According to r2SCAN with HSE06 band edges, hexagonal perovskite Ba5O15Ta4 (remark: only lower bounds) has a p-type Fermi-level pinning energy relative to the valence band maximum of 1.29 eV and an n-type doping limit below the CBM of 0.07 eV.
At the r2SCAN with HSE06 band edges level, ruthenium in an interstitial position (Ru_i) in fluorite CeO2 (remark: further charges may be stable) shows a number of unpaired electrons per defect of charge +4 of 0.00, a number of unpaired electrons per defect of charge +3 of 1 and a number of unpaired electrons per defect of charge +2 of 0.00.
According to r2SCAN+rVV10 with HSE06 band edges, a vacant nitrogen site (Va_N) in triclinic CuC3NH4I in P-1 (chemical potential limit: equilibrium with host decomposition phases) has a formation energy (charge 0, Fermi level at VBM) of 0.52 eV and a formation energy (charge -1, Fermi level at VBM) of 1.79 eV.
According to r2SCAN with HSE06 band edges, magnesium-site chromium (Cr_Mg) in orthorhombic ordered Mg0.25Zn0.75O in Pmn21 (at the defect's most favorable μ limit) (remark: further charges may be stable) has a formation energy (charge +4, Fermi level at VBM) of -2.57 eV, a formation energy (charge +3, Fermi level at VBM) of -3.07 eV, a formation energy (charge +2, Fermi level at VBM) of -3.09 eV and a formation energy (charge +1, Fermi level at VBM) of -1.11 eV.
According to r2SCAN, the (110) surface of Sc6Sn2O in Fm-3m (ending in Sc2Sn2O over 4 Sc) has a vacuum work function of 3.42 eV.
According to r2SCAN, the (110) tetragonal B2Ir5Mg2Ni surface in P4/mbm (2 Ni termination above MgIr2 and, on the other side, MgIr2 termination above B) has a mean surface excess energy per unit area of 2.20 J m⁻² and an average isotropic surface stress (positive = tensile) of 2.7 N/m.
According to HSE06, migration of the palladium interstitial in garnet Al5O12Y3 in Ia-3d (+2 charge state) has a migration barrier for 3D percolation of 0.97 eV.
According to HSE06, the carbon-vacancy pair (C_O–Va_O) in baddeleyite (O2Zr) (remark: shallow levels aren't counted) has a lowest stable charge state q_min of -2 e.
At the HSE06 level, the (010) orthorhombic Al10Ge2O19 surface in Cmc21 (AlO2 termination above Al, from the bulk band edges) shows a CBM depth below vacuum of 4.52 eV.
At the r2SCAN level, the (111) cubic HoIn3 surface in Pm-3m (HoIn3 termination above HoIn3) shows a vacuum work function of 4.03 eV.
At the r2SCAN+rVV10 with HSE06 band edges level, selenium-site fluorine (F_Se) in hexagonal ordered W0.5Mo0.5Se2 in P-6m2 (2g site at (0, 0, 0.37)) shows a trap level E_t − E_v (1+/0) of 0.58 eV, a trap depth E_c − E_t (1+/0) of 0.84 eV, a trap level E_t − E_v (0/1−) of 1.40 eV and a trap depth E_c − E_t (0/1−) of 0.02 eV.
According to r2SCAN with HSE06 band edges, As on Se's site in Ag3PSe4 in Pmn21 (site 4b at 0.23 0.64 0.5) (remark: further charges may be stable) has a number of unpaired electrons per defect of charge 0 of 1 and a number of unpaired electrons per defect of charge -1 of 0.00.